First-principles data

Calculations on the etch step (*N)SiF3 + H(g) → *N• + SiHF3(g) (H• breaking the last Si-N back bond, from the Si side; once the site has reacted with 2 HF) on β-Si3N4(0001) with 6.0 NH2 and 6.0 NH per nm² (1.50 nm² cell) with HSE06-D3(BJ)//r2SCAN+rVV10 yield a computed initial thin-slab band gap including surface states of 4.48 eV, an energy of the highest occupied state of the initial slab, referenced to vacuum of -5.32 eV, a LUMO level of the slab before the etch step (E_vac = 0) of -0.84 eV, a computed Eg (thin slab with surface states, after the step, any gaseous product desorbed) of 1.86 eV, a vacuum-aligned highest occupied level of the product slab, free of gaseous products of -4.92 eV and a lowest unoccupied energy level of the slab relative to vacuum after the reaction step and removal of any gaseous product of -3.06 eV.
Calculations on the etch step CH2F2(g) → CH2F (on 1 As) + F (on 1 In) (CH2F2 breaking its C-F bond) on bare (110)-oriented InAs substrate (computational cell spanning 1.57 nm² in the surface plane) with HSE06-D3(BJ)//r2SCAN+rVV10 (remark: its k-points omit Γ, so the gap may be too wide) yield a computed initial thin-slab band gap including surface states of 1.99 eV, an energy of the highest occupied state of the initial slab, referenced to vacuum of -5.54 eV, a LUMO level of the slab before the etch step (E_vac = 0) of -3.55 eV, a computed thin-slab energy gap at the reaction saddle point, taking surface states into account of 2.01 eV and a computed Eg of the thin slab with adsorbed products, surface states included of 2.01 eV.
Calculations on the etch step (*Ge)2(*GeF)GeF + Br2(g) → (*Ge)2GeBrF + *GeBrF (Br2 breaking the Ge-Ge dimer bond) on F-Ge(100) surface (2×1, 1 F on each dimer atom) (computational cell spanning 1.28 nm² in the surface plane) with HSE06-D3(BJ)//r2SCAN+rVV10 (remark: its k-points omit Γ, so the gap may be too wide) yield a computed initial thin-slab band gap including surface states of 1.75 eV, an energy of the highest occupied state of the initial slab, referenced to vacuum of -7.59 eV, a LUMO level of the slab before the etch step (E_vac = 0) of -5.84 eV and a computed Eg of the thin slab with adsorbed products, surface states included of 1.73 eV.
Calculations on the etch step (*NH)SiF2(CH3) + HCl(g) → *NH2 + SiClF2(CH3)(g) (HCl breaking the last Si-N back bond) on α-cristobalite SiO2(101) with 4.9 single silanols per nm² (1.63 nm² cell) with HSE06-D3(BJ)//r2SCAN+rVV10 yield a computed initial thin-slab band gap including surface states of 6.91 eV, an energy of the highest occupied state of the initial slab, referenced to vacuum of -8.01 eV, a LUMO level of the slab before the etch step (E_vac = 0) of -1.10 eV, a computed Eg (thin slab with surface states, after the step, any gaseous product desorbed) of 6.20 eV, a vacuum-aligned highest occupied level of the product slab, free of gaseous products of -7.46 eV and a lowest unoccupied energy level of the slab relative to vacuum after the reaction step and removal of any gaseous product of -1.26 eV.
With r2SCAN+rVV10, we obtain for the reaction P2(g) → P2* (adsorption of a growth species) on clean AlAs(001)-c(4×4)β (calculated in a cell of 1.28 square nanometers) (remark: a bond of the slab itself opens; its k-points omit Γ, so the gap may be too wide) a computed HOMO–LUMO gap of the slab, surface states included, before adsorption of 1.18 eV and a computed gap of the adsorbate-covered slab, surface states included of 1.16 eV.
Calculations on the reaction SnCl3* → SnCl2* + Cl* (decomposition of an adsorbed fragment; the group's Cl moves to a surface Si atom that is three or more bonds from its site, and its Sn atom bonds to a surface Si atom that is three or more bonds from its site) at neighbouring atoms of two dimers in one row (Si-SnCl3 and Si-Cl) on otherwise clean, 2×1-reconstructed silicon(001) (calculated in a cell of 2.36 square nanometers) with HSE06-D3(BJ)//r2SCAN+rVV10 (remark: its electronic state is in doubt; its k-points omit Γ, so the gap may be too wide; the surface rearranged as it relaxed) yield a computed E_LUMO − E_HOMO of the thin slab in the TS configuration (surface states counted) of 0.40 eV.
With HSE06-D3(BJ)//r2SCAN+rVV10, we obtain for the etch step *ZnF + HF(g) → *ZnF-F + H (on 1 O), where F is shared with Zn and Zn (HF splitting its H-F bond) on wurtzite ZnO(0001), fluorinated, bridging F at 5.6 nm⁻² (initial Zn coordination: O at 1.93, O at 1.93, O at 1.94, F at 2.07 Å, lateral cell area 1.08 nm²) (remark: the polar slab has an unscreened field) a computed initial thin-slab band gap including surface states of 2.91 eV, an energy of the highest occupied state of the initial slab, referenced to vacuum of -7.64 eV, a LUMO level of the slab before the etch step (E_vac = 0) of -4.73 eV, a computed thin-slab energy gap at the reaction saddle point, taking surface states into account of 2.93 eV and a computed Eg of the thin slab with adsorbed products, surface states included of 2.93 eV.
Calculations on the reaction O-H* + SiCl4 → O-SiCl3* + HCl (first ligand exchange) on hydroxylated C-type (bixbyite) In2O3(111) with 3.4 bridging OH per nm² (calculated in a cell of 1.78 square nanometers) with HSE06-D3(BJ)//r2SCAN+rVV10 yield a computed band gap of the thin slab before the reaction step (surface states included) of 2.70 eV, an energy of the slab's highest occupied state with respect to vacuum prior to reaction of -6.47 eV, a vacuum-aligned lowest empty level of the slab before the surface reaction of -3.77 eV, a computed post-reaction bandgap of the thin slab with surface states included and any volatile product desorbed of 2.72 eV, a vacuum-aligned highest occupied eigenvalue of the slab in the final state without any gas-phase product of -6.85 eV and a slab LUMO energy relative to vacuum after the reaction step (any gaseous product removed) of -4.13 eV.
With HSE06-D3(BJ)//r2SCAN+rVV10, we obtain for the etch step (*C)3CH + H(g) → (*C)2CH2 + *C• (H• breaking the C-C back bond) on H-terminated diamond(111), one H per top-layer C atom (computational cell spanning 0.88 nm² in the surface plane) (remark: its k-points omit Γ, so the gap may be too wide) a computed initial thin-slab band gap including surface states of 3.75 eV, an energy of the highest occupied state of the initial slab, referenced to vacuum of -4.41 eV, a LUMO level of the slab before the etch step (E_vac = 0) of -0.66 eV, a computed thin-slab energy gap at the reaction saddle point, taking surface states into account of 2.28 eV and a computed Eg of the thin slab with adsorbed products, surface states included of 2.57 eV.
With HSE06-D3(BJ)//r2SCAN+rVV10, we obtain for a neutral In atom on Si's site in H-covered Si(001)-2×1, strained by −3.0% in its plane (2.22 nm² cell) (remark: its electronic state is in doubt; its k-points omit Γ, so the gap may be too wide) a computed gap of the thin slab with its surface states (with In in the third atomic layer (between the dimer rows)) of 0.46 eV, a highest occupied level of the slab (with In in the third atomic layer (between the dimer rows), relative to vacuum) of -5.08 eV, a lowest unoccupied level of the slab (with In in the third atomic layer (between the dimer rows), relative to vacuum) of -4.63 eV, a computed gap of the thin slab with its surface states (with In in the third atomic layer (under a dimer row)) of 0.47 eV, a highest occupied level of the slab (with In in the third atomic layer (under a dimer row), relative to vacuum) of -5.14 eV and a lowest unoccupied level of the slab (with In in the third atomic layer (under a dimer row), relative to vacuum) of -4.67 eV.
With r2SCAN+rVV10, we obtain for a neutral Al atom on Si's site in strained H:Si(001)-2×1 (ε∥ = −3.0%) (calculated in a cell of 2.22 square nanometers) (remark: its k-points omit Γ, so the gap may be too wide) a computed band gap of the slab model, surface states included, with Al in the surface atomic layer of 0.23 eV, a computed E_gap (slab with surface states), Al in the second atomic layer of 0.09 eV and a computed gap of the thin slab with its surface states (with Al in the third atomic layer (between the dimer rows)) of 0.14 eV.
Calculations on the etch step *AlBr + HBr(g) → *AlBr-Br + H (on 1 N), where Br is shared with Al (HBr splitting its H-Br bond; once the site has reacted with 1 HBr) on bare (10-10)-oriented AlN substrate (computational cell spanning 0.93 nm² in the surface plane) with HSE06-D3(BJ)//r2SCAN+rVV10 yield a computed initial thin-slab band gap including surface states of 3.73 eV, an energy of the highest occupied state of the initial slab, referenced to vacuum of -6.75 eV and a LUMO level of the slab before the etch step (E_vac = 0) of -3.02 eV.
With HSE06-D3(BJ)//r2SCAN+rVV10, we obtain for the reaction N-GaMe2* + NH3 + NH3 → N-GaMe(NH2)* + CH4 + NH3 (co-reactant's ligand exchange; following N-H* + GaMe3 → N-GaMe2* + CH4; the grafted Ga is bonded to one N and one NH2 of the surface) on GaN(10-10) terminated by Ga–NH2 and N–H groups (one per surface Ga and N, respectively) (calculated in a cell of 0.99 square nanometers) a computed band gap of the thin slab before the reaction step (surface states included) of 3.57 eV, an energy of the slab's highest occupied state with respect to vacuum prior to reaction of -5.82 eV, a vacuum-aligned lowest empty level of the slab before the surface reaction of -2.25 eV, a computed E_LUMO − E_HOMO of the thin slab in the TS configuration (surface states counted) of 3.46 eV, a computed post-reaction bandgap of the thin slab with surface states included and any volatile product desorbed of 3.49 eV and a vacuum-aligned highest occupied eigenvalue of the slab in the final state without any gas-phase product of -5.67 eV.
Calculations on the reaction O-H* + (O)2SiH2* → (O)3SiH* + H2 (later ligand exchange; following O-H* + SiH2Cl2 → O-SiH2Cl* + HCl and then O-H* + O-SiH2Cl* → (O)2SiH2* + HCl; the grafted Si is bonded to two O of the surface) on α-Al2O3(0001) bearing 15.3 bridging OH per nm² (hydroxylated) (calculated in a cell of 1.37 square nanometers) with HSE06-D3(BJ)//r2SCAN+rVV10 yield a computed band gap of the thin slab before the reaction step (surface states included) of 5.87 eV, an energy of the slab's highest occupied state with respect to vacuum prior to reaction of -6.71 eV, a vacuum-aligned lowest empty level of the slab before the surface reaction of -0.84 eV, a computed E_LUMO − E_HOMO of the thin slab in the TS configuration (surface states counted) of 5.05 eV, a computed post-reaction bandgap of the thin slab with surface states included and any volatile product desorbed of 6.17 eV and a vacuum-aligned highest occupied eigenvalue of the slab in the final state without any gas-phase product of -6.88 eV.
With HSE06-D3(BJ)//r2SCAN+rVV10, we obtain for the reaction O-H* + In(NMe2)3 → O-In(NMe2)2* + HNMe2 (first ligand exchange) on non-crystalline InGaZnO4 bearing 6.9 surface OH groups per nm² (calculated in a cell of 1.16 square nanometers) (remark: one patch of a glass that a learned potential made) a computed band gap of the thin slab before the reaction step (surface states included) of 3.00 eV, an energy of the slab's highest occupied state with respect to vacuum prior to reaction of -6.69 eV, a vacuum-aligned lowest empty level of the slab before the surface reaction of -3.68 eV, a computed E_LUMO − E_HOMO of the thin slab in the TS configuration (surface states counted) of 2.14 eV, a computed post-reaction bandgap of the thin slab with surface states included and any volatile product desorbed of 1.92 eV and a vacuum-aligned highest occupied eigenvalue of the slab in the final state without any gas-phase product of -5.21 eV.